compound, symmetry, system, functional, remark, result
Li3BrICl, Cc, -, PET-OMat-S+D3(BJ) (machine-learned potential), -, transverse speed of sound in a polycrystal 1.516 km/s; elastic Debye temperature 175.2 K
CoAu2CuSn2, Immm, +1.5% [100] uniaxial strain, HSE06 hybrid DFT, not the ground state; doubtful, "energy relative to the unstrained cell 1.154 meV/atom; uniaxial stress, positive in tension 1.044 GPa"
TaIrSi, F-43m, -, PET-OMAD-S (machine-learned potential), -, bulk modulus 188 GPa
ordered Hg0.25Zn0.75Te, Amm2, -, TASK, -, computed band gap 1.51 eV